DFT results

formula & space group & system & theory & remark & result \\
\hline
orthorhombic Ba$_2$PdPtIn$_4$(010) surface & Amm2 & Ba$_2$PdPtIn$_4$ termination above Ba$_2$PdPtIn$_4$ & r2SCAN & - & WF 3.51 eV \\
AlTaO4 & Pbcn & interstitial Ta & r²SCAN with HSE06 band edges & further charges may be stable & unpaired-spin count for q = +5 0.00; unpaired-spin count for q = +3 0.00; unpaired-spin count for q = +1 0.00; unpaired-spin count for q = 0 1; unpaired-spin count for q = -1 0.00 \\
monoclinic HfO$_2$ & P2$_1$/c & Li–Si defect pair (Li$_{\mathrm{i}}$–Si$_{\mathrm{Hf}}$) & r2SCAN & - & transition level ε(1+/1−) measured from the VBM 3.83 eV \\
monoclinic Ag$_2$HgGeS$_4$ & Pc & Ag-on-Hg antisite defect (AgHg), at the defect's most favorable μ limit & r²SCAN with HSE06 band edges & further charges may be stable & formation energy ΔE$_f$ with the Fermi level at the center of the bandgap 0.08 eV \\
orthorhombic MgCrO$_4$(112) surface & Cmcm & O termination above O, O and CrO, from the bulk band edges & HSE06 & - & VBM depth below vacuum 9.14 eV \\
trigonal Ba$_2$CaTe$_3$(10$\bar{1}$2) surface & P$\bar{3}$m1 & Ba$_2$CaTe$_3$ termination above Ba$_2$CaTe$_3$, from the bulk band edges & HSE06 & - & electron affinity 2.58 eV \\
Ni0.667Co2.333V2O8 & Cmce & random alloy & r²SCAN+U & - & formation enthalpy -1.91 eV per atom \\
tetragonal MgInAlTe$_4$ & I$\bar{4}$ & vacant Al site (VAl), at the defect's most favorable μ limit & r²SCAN+rVV10 with HSE06 band edges & - & E$_{form}$ at the VBM (q = +3) 1.13 eV; E$_{form}$ at the VBM (q = +2) 1.40 eV; E$_{form}$ at the VBM (q = +1) 1.75 eV; E$_{form}$ at the VBM (q = 0) 2.22 eV; E$_{form}$ at the VBM (q = -1) 3.06 eV; E$_{form}$ at the VBM (q = -2) 4.33 eV \\